First-principles data

r2SCAN+U predicts that CaLa$_3$Mn$_4$O$_{12}$ (calcium lanthanum manganese oxide) (Pm) has a resistivity times mean free path along worst axis of 38.5 ×10⁻¹⁶ Ω m² and a spin polarisation of current of 100 %. r²SCAN predicts that ruthenium monoboride (RuB) (Immm) has a resistivity times mean free path along worst axis of 31.0 ×10⁻¹⁶ Ω m². r2SCAN+rVV10 predicts that Ba3Cu2Sb4 (C2/m) has a resistivity times mean free path along worst axis of 131 ×10⁻¹⁶ Ω m². r²SCAN predicts that the Sc-Ir-Al compound ScIrAl (Pnma) has a resistivity times mean free path along worst axis of 38.0 ×10⁻¹⁶ Ω m². r²SCAN predicts that the Ti-W-Al compound Ti$_3$WAl (C2/m) has a resistivity times mean free path along worst axis of 24.9 ×10⁻¹⁶ Ω m² and a spin polarisation of current of 7 %. r²SCAN gives Ag$_5$PSe$_6$ (C2/m) a resistivity times mean free path along worst axis of 32.7 ×10⁻¹⁶ Ω m². r²SCAN gives the Zr-Fe-Rh compound Zr$_4$Fe$_3$Rh (Pmmm) a resistivity times mean free path along worst axis of 13.5 ×10⁻¹⁶ Ω m² and a spin polarisation of current of 44 %. r²SCAN predicts that the Ba-Pd-Ag-Sn compound Ba$_2$Pd$_4$AgSn$_3$ (P$\bar{4}$m2) has a resistivity times mean free path along worst axis of 35.6 ×10⁻¹⁶ Ω m². r2SCAN+rVV10 predicts that La$_4$GeSeS$_2$ (P2/m) has a resistivity times mean free path along worst axis of 24.8 ×10⁻¹⁶ Ω m². r²SCAN predicts that the Ir-Pd-In compound Ir$_4$PdIn$_5$ (P4/mmm) has a resistivity times mean free path along worst axis of 15.5 ×10⁻¹⁶ Ω m². r²SCAN gives the Co-Pd-Pt compound Co$_3$PdPt$_4$ (Cmmm) a resistivity times mean free path along worst axis of 12.4 ×10⁻¹⁶ Ω m² and a spin polarisation of current of 46 %. r2SCAN+rVV10 predicts that Ba8BiP4 (C2/m) has a resistivity times mean free path along worst axis of 671 ×10⁻¹⁶ Ω m² and a spin polarisation of current of -10 %.